tetragonal (P42/nmc) ZrO2 with Y on 3.12% of the cation sites and Nb on 3.12% of the cation sites, stress-free, one quasi-random Zr30YNbO64 cell / r2SCAN+rVV10 / effective coordination number (ECN) of Y: 7.7 / average first-shell bond length of Y: 2.298 angstrom / effective coordination number (ECN) of Zr: 6.7 / average first-shell bond length of Zr: 2.155 angstrom / effective coordination number (ECN) of Nb: 4.2 / average first-shell bond length of Nb: 1.919 angstrom
β-Si3N4(0001) with 6.0 NH2 and 6.0 NH per nm², band of the symmetric N-H stretch of weakly hydrogen-bonded NH2 bonded to Si (3 modes per cell) at the reacting site before the step N-H* + Hf(OMe)4 → N-Hf(OMe)3* + MeOH, 1.5 nm² cell / r2SCAN+rVV10 (remark: such values missed their lab check in r2SCAN+rVV10; rough for a hydrogen-bonded group) / anharmonic wavenumber estimated from a Morse potential: 3340 cm-1
baddeleyite-type HfO2, C_O–Si_Hf center, charge +4, at a 3-fold site of O, C1 symmetry, atom: the defect's Si, with 4 O and 1 C as neighbours / r2SCAN / on-site force constant along the stiffest axis (all other atoms fixed): 42.6 eV/Å² / middle eigenvalue of the on-site force-constant matrix with all other atoms held fixed: 29.2 eV/Å² / lowest eigenvalue of the single-atom Hessian (all other atoms frozen): 23.3 eV/Å²
cubic AlP, Y_Al defect, neutral, defect concentration 1 × 10²⁰ cm⁻³ / PBEsol (partly with r2SCAN force constants) + T-matrix and Boltzmann transport (remark: the same calculation in r2SCAN missed its lab check; from a small supercell, whose images affect the defect strongly) / mean phonon-defect scattering rate at 1 THz (mass perturbation only): 0.26 ns⁻¹ / mean phonon-defect scattering rate at 1.5 THz (mass perturbation only): 2.0 ns⁻¹ / mean phonon-defect scattering rate at 2 THz (mass perturbation only): 12 ns⁻¹ / mean phonon-defect scattering rate at 3 THz (mass perturbation only): 120 ns⁻¹ / mean phonon-defect scattering rate at 4 THz (mass perturbation only): 47 ns⁻¹ / mean phonon-defect scattering rate at 6 THz (mass perturbation only): 33 ns⁻¹
splitting of surface-bound SiI2 into surface-bound SiI and one iodine adatom on the nickel/silicon-terminated (010) face of NiSi (b the shortest axis, c the longest) / harmonic transition-state theory on RPBE//rev-vdW-DF2 / log10 of the forward rate coefficient in s⁻¹ at 200 °C: 10.7 / log10 of the forward rate coefficient in s⁻¹ at 300 °C: 11.0 / log10 of the forward rate coefficient in s⁻¹ at 400 °C: 11.3 / log10(k_rev/s⁻¹) at 300 °C, per site at unit coverages: 7.2 / log10 of the reactive uptake coefficient per gas-surface collision at T = 300 °C: 0.0
4H-SiC, B_C–B_C center, 4H polytype, charge -1, spin 1/2, on the quasi-cubic site of C and the quasi-cubic site of C, about Cs symmetry, nucleus: B with 4 Si at 1.92 to 1.96 Å, part of the defect and with the most spin, mean of 2 alike / HSE06 / ¹¹B quadrupolar coupling constant C_Q: 1.43 MHz / η: 0.21 / net spin within the atom's Voronoi cell: 0.235 electrons / net s-electron spin within the atom's projector augmented-wave sphere: 0.010 electrons / p-projected spin magnetization within the atom's PAW sphere: 0.138 electrons
SrTiO3 crystallized in a perovskite lattice, (110) film clamped to the lattice of BaSnO3, space group Cc, pseudocubic axes a ≤ b / r2SCAN+rVV10 (remark: this method missed its lab check; the cell is polar, so this may be a frozen ferroelectric's response; r2SCAN+rVV10 missed a lab check of how strain shifts anatase's soft mode; omits the quantum motion that keeps real SrTiO3 non-polar) / soft-mode frequency ω_s in the a direction: 87 cm-1 / soft-mode frequency (E ∥ b): 87 cm-1 / c-axis soft-mode frequency: 87 cm-1 / soft-mode fraction of the ionic dielectric constant along a: 0.18 / fraction of the b-axis ionic permittivity due to the soft mode: 0.18 / relative contribution of the soft mode to the lattice dielectric constant along c: 0.30
C2H6 adsorbed on Si-terminated tetragonal WSi2(112) / optB88-vdW//rev-vdW-DF2 (remark: the same calculation in rev-vdW-DF2 missed its lab check on binding energies) / ΔG_ads (harmonic approximation, 200 °C, 10 Pa): 0.66 eV / ΔG_ads (harmonic approximation, 300 °C, 10 Pa): 0.85 eV / ΔG_ads (harmonic approximation, 400 °C, 10 Pa): 1.03 eV